DFT results

## hydroxylated (101) face of α-cristobalite SiO₂ with 4.9 OH nm⁻² present as single silanols, band of the rock of CH3 bonded to C (mixed with the C-C stretch of CH3 bonded to C; the 3rd highest in wavenumber of 3 such; one mode per cell) at the reacting site after the step O-H* + SiMe3(NEt2) → O-SiMe2(NEt2)* + CH4, A_cell = 1.6 nm²
rev-vdW-DF2 results
remark: such values missed their lab check in r2SCAN+rVV10; the product may have lower forms
harmonic frequency ω: 1060 cm-1